| Crystal | Case | Functional | Remark | ⁷¹Ga quadrupolar coupling constant C_Q [MHz] |
|---|---|---|---|---|
| low-density amorphous InGaZnO$_4$ (5.53 g/cm³) | Ga atom (bonded to 4 O; 2.93 Å from the defect) at interstitial H (charge -1; as a hydroxyl; nearest metals Zn at 2.6 Å, In at 2.8 Å, Ga at 2.9 Å, Ga at 2.9 Å and In at 3.1 Å) | HSE06 on r2SCAN geometries | such values missed their lab check; a learned potential made the glass; it may ionize in a larger cell; metals trap two of the electrons, and in HSE06 such forms are almost never as stable as charge +1 | -25.7 |